Calculated properties

* CoCl2 (C2/m), on the lattice of MnCl2: LDA+U max. atomic spin moment m_s 2.674 Bohr magnetons [lab value: unstrained CoCl2 (rhombohedral, R-3m): ordered moment = 3.1 μB (for Co, neutron diffraction)]
* KSbS2 (C2/c): DFT (PBEsol) orientationally averaged effective hole mass (harmonic average) 0.808 m0
* InGa4Al3Sb8 (R3m), -1.2% biaxial strain in the (10-10) plane: PET-MAD-S 1.6 (machine-learned potential) atomic volume 29.4 Å^3/atom
* Pb2HfZrO6 (P4/mmm), at 3 GPa: MACE-MPA-0+D3(BJ) (machine-learned potential) atomic volume 14.2 Å^3/atom